First-principles data

## Ba2HfO4 [I4/mmm]
r2SCAN0 results
high-frequency dielectric constant ε_∞: 3.71
lowest Γ-point optical vibrational wavenumber: 89 cm-1
maximum zone-center phonon frequency with LO-TO splitting: 660 cm-1

## ordered AgIn0.5Ga0.5O2 [C2/m, monoclinic]
r2SCANh results
high-frequency dielectric constant ε_∞: 4.99
lowest Γ-point optical vibrational wavenumber: 71 cm-1
maximum zone-center phonon frequency with LO-TO splitting: 675 cm-1

## LiNbO2 [P63/mmc]
r2SCANh results
high-frequency dielectric constant ε_∞: 8.08
lowest Γ-point optical vibrational wavenumber: 72 cm-1
maximum zone-center phonon frequency with LO-TO splitting: 748 cm-1

## berthierite (FeSb2S4) [Pnma, orthorhombic]
HSE06, on the structure from r2SCAN results
high-frequency dielectric constant ε_∞: 9.58

## Ta2Sr4O9 [P-3c1, trigonal]
r2SCAN meta-GGA results
high-frequency dielectric constant ε_∞: 3.56
lowest Γ-point optical vibrational wavenumber: 52 cm-1
maximum zone-center phonon frequency with LO-TO splitting: 755 cm-1

## SrSnAs2O8 [C2/m, monoclinic]
HSE06 hybrid DFT results
high-frequency dielectric constant ε_∞: 2.90
lowest Γ-point optical vibrational wavenumber: -23 cm-1
maximum zone-center phonon frequency with LO-TO splitting: 975 cm-1

## rhombohedral NbNaO3 [R3c, rhombohedral]
r2SCANh results
high-frequency dielectric constant ε_∞: 4.47
lowest Γ-point optical vibrational wavenumber: 103 cm-1
maximum zone-center phonon frequency with LO-TO splitting: 935 cm-1

## Sr3Al2O6 [R-3]
PBE0 results
high-frequency dielectric constant ε_∞: 2.90
lowest Γ-point optical vibrational wavenumber: -82 cm-1
maximum zone-center phonon frequency with LO-TO splitting: 937 cm-1

## W2La2O9 [P2_1/c, monoclinic]
r2SCAN+U results
high-frequency dielectric constant ε_∞: 4.66
lowest Γ-point optical vibrational wavenumber: 53 cm-1
maximum zone-center phonon frequency with LO-TO splitting: 887 cm-1
lowest polar phonon frequency: 70 cm-1
Δn(0): 2.28

## MgSr2P2 [Cmc2_1, orthorhombic]
HSEsol results
high-frequency dielectric constant ε_∞: 6.81
lowest Γ-point optical vibrational wavenumber: 87 cm-1
maximum zone-center phonon frequency with LO-TO splitting: 379 cm-1

## CrP2O7 [P2_1, monoclinic]
HSE06, on the structure from r2SCAN results
high-frequency dielectric constant ε_∞: 3.62

## Nb2RbPSe10 [Pc, monoclinic]
HSEsol results
high-frequency dielectric constant ε_∞: 6.15
lowest Γ-point optical vibrational wavenumber: 19 cm-1
maximum zone-center phonon frequency with LO-TO splitting: 500 cm-1